Calculated properties

r²SCAN gives a (100) slab of SrPd2As2 (strontium palladium arsenide) [I4/mmm] (4.4 Å thick film) a density of states within about 0.2 eV of the Fermi level of 0.412 states/eV per atom.
r²SCAN+SOC predicts that ordered Hf0.4Zr0.6N (100) [C2/m] (4.6 Å thick film) has a density of states within about 0.2 eV of the Fermi level of 0.198 states/eV per atom.
PBEsol predicts that ordered MnP0.5As0.5 (010) [Pmc2_1] (17.7 Å thick film) has a density of states within about 0.2 eV of the Fermi level of 0.584 states/eV per atom, a spin polarisation near the Fermi level of -19.30 % and a largest spin moment on one atom of 2.687 μB.
PBE gives a slab cut parallel to the (100) plane of Mg-W compound MgW (thickness ≈ 12 Å, In substituted for the outermost Mg) a density of states within about 0.2 eV of the Fermi level of 0.687 states/eV per atom.
PBEsol predicts that TiAl3-type TaGa3 (100) (7.6 Å thick film) has a density of states within about 0.2 eV of the Fermi level of 0.477 states/eV per atom.
PBEsol gives a (010) slab of WNbO4 (tungsten niobium oxide) [Cmmm] (10.6 Å thick film) a density of states within about 0.2 eV of the Fermi level of 0.479 states/eV per atom.
PBEsol predicts that ordered InP0.5Sb0.5 (11-20) [R-3m] (7.9 Å thick film) (remark: doubtful) has a density of states within about 0.2 eV of the Fermi level of 0.487 states/eV per atom.
PBE predicts that ordered TaAs0.5P0.5 [P-6m2] has a density of states within about 0.2 eV of the Fermi level of 0.157 states/eV per atom and a mean Fermi velocity of 3.228 10⁵ m/s.
r²SCAN predicts that a slab cut parallel to the (110) plane of Ru-Ti compound RuTi (thickness ≈ 9 Å, Ta substituted for the outermost Ti) has a density of states within about 0.2 eV of the Fermi level of 0.531 states/eV per atom.
PBE gives the Ir-Co compound IrCo4 [C2/m] a density of states within about 0.2 eV of the Fermi level of 1.435 states/eV per atom, a spin polarisation near the Fermi level of -38.68 % and a largest spin moment on one atom of 1.650 μB.
PBE gives the (100) surface of PbPd2As2 [P4/nmm] (4.4 Å film) a density of states within about 0.2 eV of the Fermi level of 0.465 states/eV per atom.
PBEsol predicts that a (0001) film of VSi2 (about 8 Å thick) (remark: doubtful) has a density of states within about 0.2 eV of the Fermi level of 0.985 states/eV per atom.
PBE gives the (010) surface of Hf2TiC3 [Immm] (9.0 Å film) a density of states within about 0.2 eV of the Fermi level of 0.161 states/eV per atom.
PBE gives a slab cut parallel to the (111) plane of Nb-Zn compound NbZn3 (thickness ≈ 9 Å, Ir substituted for the outermost Zn) a density of states within about 0.2 eV of the Fermi level of 0.723 states/eV per atom.
PBE gives TiPtSiGe [Pmc2_1] a density of states within about 0.2 eV of the Fermi level of 0.621 states/eV per atom.
r²SCAN gives D019 Ni3Sn (remark: doubtful) a density of states within about 0.2 eV of the Fermi level of 0.552 states/eV per atom.
r²SCAN predicts that the (10-10) surface of CoPd [P-3m1] (4.5 Å film) has a density of states within about 0.2 eV of the Fermi level of 0.940 states/eV per atom, a spin polarisation near the Fermi level of -72.46 % and a largest spin moment on one atom of 2.117 μB.
r²SCAN+D3(BJ)-ATM gives the (010) surface of NaLiGa8 [C2/m] (6.3 Å film) (remark: doubtful) a density of states within about 0.2 eV of the Fermi level of 0.361 states/eV per atom.
PBEsol gives LiHg3 [P63/mmc] a density of states within about 0.2 eV of the Fermi level of 0.282 states/eV per atom.
PBE predicts that the (110) surface of PtNi4Al5 [P4/mmm] (4.1 Å film) has a density of states within about 0.2 eV of the Fermi level of 0.708 states/eV per atom.
PBEsol predicts that a (11-20) slab of TiAlO3 (titanium aluminum oxide) [R3c] (9.9 Å thick film) has a density of states within about 0.2 eV of the Fermi level of 0.399 states/eV per atom, a spin polarisation near the Fermi level of 99.77 % and a largest spin moment on one atom of 0.751 μB.
r²SCAN predicts that the (010) surface of YCoC2 [Amm2] (4.5 Å film) (remark: doubtful) has a density of states within about 0.2 eV of the Fermi level of 0.243 states/eV per atom.
PBEsol gives the (010) surface of Ti3CrN4 [C2/m] (7.4 Å film) a density of states within about 0.2 eV of the Fermi level of 0.482 states/eV per atom, a spin polarisation near the Fermi level of -12.61 % and a largest spin moment on one atom of 1.472 μB.
PBEsol predicts that C40 tantalum disilicide (0001) [P6_222] (10.9 Å thick film) has a density of states within about 0.2 eV of the Fermi level of 0.710 states/eV per atom.